aqueous species Ce(C8H4O4)(H2O)8⁺, tricapped trigonal prismatic, doublet, ligand bound by 1 carboxyl O; ligand, in any protonation state: phthalate by B3LYP-D4/C-PCM with no outer waters -> length of the bond between Ce and the carboxyl O of the ligand 2.439 angstrom, shortest Ce–O_w bond distance 2.587 angstrom, largest Ce–O_w bond distance 2.688 angstrom